When Hf0.5Zr0.5O2:Al,W (12.5 and 6.25 cat%, respectively) in the monoclinic P21/c phase (fully relaxed, single Hf13Zr13Al4W2O64 SQS) is calculated with r2SCAN+rVV10, the average bond length lav of Al is 1.906 Å.